r²SCAN+rVV10 predicts that La2I3 (C2/m) has a density of 5.42 g/cm³, an energy above competing phases of 91 meV/atom and a cohesive energy of 3.98 eV/atom.
DFT (r2SCAN) gives GdOs2B2 (Fddd) a density of 12.64 g/cm³, an energy above competing phases of -65 meV/atom, a cohesive energy of 7.04 eV/atom and a states at Fermi level of 0.29 per eV per atom.
DFT (PBE) predicts that Cs3NaSe (Pm-3m) has a density of 2.34 g/cm³ and a cohesive energy of 1.75 eV/atom.
DFT (r2SCAN) predicts that KTl (Cmce) has a density of 5.04 g/cm³, an energy above competing phases of -16 meV/atom and a cohesive energy of 1.65 eV/atom.
DFT (r2SCAN) gives CsKHg2F6 (Fm-3m) a density of 6.04 g/cm³, an energy above competing phases of 28 meV/atom and a cohesive energy of 2.93 eV/atom.
r²SCAN+U gives CsVF3 (P63/mmc) a density of 4.35 g/cm³ and an energy above competing phases of 26 meV/atom.
DFT (r2SCAN) predicts that RbMnCoAs2 (P4/mmm) has a density of 5.19 g/cm³, a cohesive energy of 3.35 eV/atom and a states at Fermi level of 0.447 per eV per atom.
DFT (r2SCAN) gives praseodymium(III) oxide (R-3c) a density of 6.39 g/cm³ and an energy above competing phases of 48 meV/atom. When Pr2O3 (hexagonal, P-3m1) is measured, the density is 7.07 g/cm³.